short-circuited TiN(111)/Hf0.5Zr0.5O2(001)/TiN(111) capacitor with a polar Pca2_1 film and Ti-terminated electrodes, 8 cation planes thick, ordered alloy, rock-salt TiN strained to fit the film, abrupt single-domain model, polarization counted from cubic fluorite, with 1/6 O removed for each outermost cation at its top interface, polarized away from the top interface | PBEsol with a finer k-mesh on r2SCAN+rVV10 geometries (remark: not checked against measurements; the film became distorted at an interface; the reference film became distorted at an interface; includes any change in the interface's reconstruction) | formation energy of the O-deficient interface from the stoichiometric one, referenced to O2 at 0 K without correction: 5.51 eV per O removed
a shorted capacitor of polar (Pca21) Hf0.5Zr0.5O2 (001) between Mo(110) electrodes, 8 cation planes thick, ordered alloy, bcc Mo strained to fit the film, abrupt single-domain model, polarization counted from cubic fluorite, with 1 O removed for each outermost cation at its top interface, polarized toward the top interface | r2SCAN+rVV10 (remark: not checked against measurements; includes any change in the interface's reconstruction) | formation energy of the O-deficient interface from the stoichiometric one, referenced to O2 at 0 K without correction: 4.84 eV per O removed
(111)-oriented polar orthorhombic Hf0.5Zr0.5O2 (space group Pca2_1) between short-circuited (0001)-oriented ruthenium electrodes, 6 cation planes thick, ordered alloy, hcp Ru strained to fit the film, abrupt single-domain model, polarization counted from cubic fluorite, with 1/2 O removed for each outermost cation at its top interface, polarized toward the top interface | PBEsol with a finer k-mesh on r2SCAN+rVV10 geometries (remark: not checked against measurements; includes any change in the interface's reconstruction) | formation energy of the O-deficient interface from the stoichiometric one, referenced to O2 at 0 K without correction: 3.51 eV per O removed
polar orthorhombic Hf0.5Zr0.5O2(001) thin film (space group Pca2_1) with silicon-terminated CoSi2(001) top and bottom electrodes shorted together, 8 cation planes thick, ordered alloy, fluorite-type CoSi2 strained to fit the film, abrupt single-domain model, polarization counted from cubic fluorite, with 1 O removed for each outermost cation at its top interface, polarized away from the top interface | PBEsol on r2SCAN+rVV10 geometries (remark: not checked against measurements; the electrode is strained by up to 5.1%; includes any change in the interface's reconstruction) | formation energy of the O-deficient interface from the stoichiometric one, referenced to O2 at 0 K without correction: 3.71 eV per O removed